First-principles data

crystal & space group & theory & heat of formation [eV atom⁻¹] \\
\hline
Y$_2$RhAs & Cmcm & PBE & -1.1 \\
Pb$_2$LaSbO$_6$ & R3 & HSE06 & -1.8 \\
KAg(NO3)2 & R3 & r2SCANh & -0.7 \\
YPtIn & Pnma & PBE & -1.0 \\
Sr$_2$GaSi$_3$ & P6/mmm & r²SCAN & -0.5 \\
AuAsO$_4$ & C2/c & PBE & -0.7 \\
Rb3LiSb4O12 & R3 & r²SCAN & -1.7 \\
Ac2NiVO6 & C2/m & r2SCAN+U & -3.0 \\